Simulation summary

Calculations on the reaction C5H13O3Si* + H2O → C5H14O3Si + OH* at a full inhibitor layer of trimethoxy(propyl)silane (bound by Si(nPr)(OMe)3 + H* → SiC5H13O2* + CH4O; 1.6 per nm²) on a-Ta2O5 with a surface OH coverage of 4.7 per nm² (supercell area 1.27 nm², p_gas = 10 Pa) with transition-state theory on r2SCAN+rVV10 (remark: this method missed its lab check on layers' densities and losses; one patch of a glass that a learned potential made; the slab has a lower form) yield an Arrhenius activation energy of the surface reaction starting from the adsorbed state at 250 °C of 1.03 eV, a log10(ν / s⁻¹) of the reaction out of the adsorbed state at 250 °C of 11.8, a log10 of the first-order rate constant for reaction of the adsorbed species, in s⁻¹, at 250 °C of 1.9, a log10 of the rate constant of the reverse reaction in s⁻¹ at 250 °C of 5.9, an Arrhenius activation energy for desorption of the gaseous product at 250 °C of 1.40 eV and a base-10 logarithm of the Arrhenius A factor for release of the gaseous product from the surface, in s⁻¹, at 250 °C of 20.0. Calculations on the aqueous reaction H3PO4 + Y(OH)2(OSi(OH)3)(H2O) → Y(OH)2(OP(O)(OH)2)(H2O) + Si(OH)4 (in pure water, 1 M undissociated molecules, continuum solvation only) with ωB97M-V/C-PCM//B3LYP-D4 (remark: checked against only a few measurements) yield a Gibbs free energy of reaction at 25 °C of -20.6 kJ/mol. With PBEsol, we obtain for t-Hf0.25Zr0.75O2:Ba (P42/nmc) with 6.25% Ba on the cation sublattice and 3.12% charge-compensating V_O on the O sublattice (fully relaxed, single Zr23Hf7Ba2O62 SQS) (remark: the same calculation in r2SCAN+rVV10 missed its lab check; the tetragonal cell is distorted, and is tetragonal only on average; linear only in small fields) an average low-frequency dielectric constant at constant strain of 38.4, a smallest principal value of εr^S (static) of 30.8, a median principal value of the static relative permittivity tensor, constant strain of 37.4 and a largest principal low-frequency dielectric constant, clamped (fixed strain) of 47.1. With r2SCAN-D4/SMD//B3LYP-D4, we obtain for Si-O bond breaking by H2O2(aq), without O-O scission, in SiO2 modeled as a Si(OSiH3)(OH)2-OSiH3 cluster (associative attack at 1 molar etchant, with 3 more water molecules included explicitly) (remark: this method missed its lab check) a relative free energy of the product complex (PC) at 25 °C, with the sum of the isolated reactants set to zero of 42.0 kJ/mol. With HSE06, we obtain for interstitial H in amorphous InGaZnO4 of low density (5.24 g/cm³) (remark: a learned potential made the glass; not checked against measurements; leaves out levels buried in the valence band; some of its traps are shallow in r2SCAN, and may ionise in a larger cell) a standard deviation over sites of the filled Kohn-Sham defect level (charge -1, as a hydroxyl beside two trapped electrons) of 0.44 eV. Calculations on gaseous SiH3SiH (name: silylsilylene) with binary-encounter-Bethe (BEB) theory on Hartree-Fock orbitals with an ωB97M-V threshold (remark: not checked against measurements) yield a total ionisation cross section σ_ion for 70 eV electrons of 8.84 Å², a total ionisation cross section σ_ion for 100 eV electrons of 8.03 Å², a total ionisation cross section σ_ion for 200 eV electrons of 5.76 Å², a total ionisation cross section σ_ion for 500 eV electrons of 3.13 Å² and a total ionisation cross section σ_ion for 1000 eV electrons of 1.84 Å². With PBEsol on HSE06 geometries, we obtain for an O_{i} center in ferroelectric orthorhombic HfO2 (charge +1, spin 1/2, about C1 symmetry, nucleus: O with 1 O at 1.32 Å and 2 Hf at 2.14 to 2.19 Å, part of the defect and with the most spin) (remark: this charge is never the stable one; the electron may be partly the host's own; the sign means little, as η is near 1) an eQV_zz/h at the ¹⁷O nucleus of -13.0 MHz. Calculations on an isolated neutral Se–W atom pair (classical trajectories on the repulsive branch of the lowest potential curve found, W impinging on stationary Se, laboratory impact energy) with scalar-relativistic r2SCAN (remark: not checked against measurements) yield an elastic stopping cross section at 333 eV of 670 eV Å², an elastic stopping cross section at 998 eV of 1290 eV Å², an elastic stopping cross section at 3328 eV of 2410 eV Å² and an elastic stopping cross section at 9984 eV of 4060 eV Å². Calculations on Nb2F5 (space group Im-3m, No. 229) with optB88-vdW//rev-vdW-DF2 (remark: not checked against measurements; has imaginary modes; open d shells are described poorly without a U) yield a heat of formation at 298 K from solid niobium and F2 gas at 1 bar, with harmonic phonons of -2.921 eV atom⁻¹. With r2SCAN+rVV10, we obtain for HCOOH on p(2×2)-O/Ru(0001), 0.25 ML O in hcp hollows (molecularly adsorbed at 0.99 per nm²) a shortest bond length between an O atom of the adsorbate and an Ru atom of the surface of 2.15 angstrom, a shortest H-bond length, O-H···O, measured from the adsorbate's H to the acceptor O of 1.55 angstrom, a largest-magnitude change in C-O bond length on adsorption (signed) of -0.050 angstrom, a largest-magnitude change in O-H bond length on adsorption (signed) of 0.044 angstrom and a largest-magnitude change in C-H bond length on adsorption (signed) of -0.004 angstrom. With ωB97M-V//ωB97X-D3(BJ), we obtain for the gas-phase dissociative ionization e⁻ + Zr(iPr)Cl3 → Zr(iPr)Cl2 + Cl⁺ + 2 e⁻ (remark: not checked against measurements) a thermodynamic energy threshold E_thr at 0 K of 18.02 eV. Calculations on an O atom (bonded to 3 In and 1 Zn; to 2 In and 1 Zn without the defect; 3.43 Å from the defect) at an O vacancy (charge 0; the missing O was bonded to 4 In; nearest metals In at 1.8 Å, In at 2.2 Å, In at 2.3 Å, In at 2.5 Å and In at 3.7 Å) in amorphous oxide with a metal composition of In:Ga:Zn = 5:1:3 with r2SCAN (remark: such values missed their lab check; a learned potential made the glass) yield a ¹⁷O quadrupolar coupling constant C_Q of 2.46 MHz and a quadrupole asymmetry parameter η of 0.69. Calculations on the reaction Zr-O + H2O → Zr-OH + H-O of one molecule with one Zr-O bond in amorphous ZrO2 (at one 1.99 Å bond picked for a low transition state, with the attacked Zr bonded to 6 O, and the leaving O to 2 Zr at an angle of 119° to the bond) with r2SCAN on r2SCAN+rVV10 geometries (remark: barely checked against measurements; a learned potential made the glass; other bonds change too; probably about 0.2 eV too low, to judge by coupled cluster on molecules; the search is unsure in glasses with a metal; the attacked bond doesn't fully break) yield a saddle-point energy (isolated molecule + pristine glass taken as zero) of -0.08 eV and a barrier to reaction from the molecule's energetically most favourable state beside the bond of 0.15 eV. Calculations on an O atom (bonded to 1 In, 1 Ga and 2 Zn; 2.74 Å from the defect) at interstitial H (charge -1; as a hydroxyl; nearest metals Ga at 2.4 Å, Ga at 2.4 Å, In at 2.6 Å, In at 2.6 Å and Ga at 3.0 Å) in amorphous oxide with a metal composition of In:Ga:Zn = 1:3:2 with LAK on r2SCAN geometries (remark: such values missed their lab check; a learned potential made the glass; it may ionize in a larger cell; metals trap two of the electrons, and in HSE06 such forms are almost never as stable as charge +1) yield a ¹⁷O quadrupolar coupling constant C_Q of -2.99 MHz. Calculations on Va_{Ga}-mediated Si_{Ga} diffusion in GaAs (path: the lowest for long-range travel, charge -2) with r2SCAN (remark: this method missed its lab check) yield an Em(ΔV/V0 = -1.5%, hydrostatic strain) of 2.446 eV, an Em(ΔV/V0 = +1.5%, hydrostatic strain) of 2.457 eV, an activation energy for migration in the most favorable orientation, (001) biaxial strain of -2% of 2.238 eV, an activation energy for migration in the most favorable orientation, (001) biaxial strain of +2% of 2.335 eV, a minimum hopping barrier among orientations at ε = -1% under uniaxial stress σ ∥ [110] of 2.397 eV and a minimum hopping barrier among orientations at ε = +1% under uniaxial stress σ ∥ [110] of 2.434 eV. With PBE0-D3(BJ)//ωB97X-D3(BJ), we obtain for the gas-phase protolysis RhCp(CO)2 + CH3OH → Rh(CH3O)(CO)2 + CpH (remark: the same calculation in ωB97M-V missed its lab check on activation energies; the saddle lies below the separated products) an activation enthalpy ΔH‡ at 298 K for the singlet pathway from isolated reactants of 94.0 kJ/mol.